First-principles data

AgCu2AlS4 [I-42m] / r²SCAN / V/N 19 Å³/atom
Co2AgAl3 [P4/mmm] / r²SCAN / enthalpy of formation -0.4 eV/atom
Y3AlN [Pm-3m, cubic] / PBEsol / V/N 21 Å³/atom
Ni6In5Sn [R32, rhombohedral], +1.5% shear strain between [0001] and [1-100] / r²SCAN / minimum optical phonon frequency ω_min at the Γ point (imaginary modes negative) 65.54 cm^-1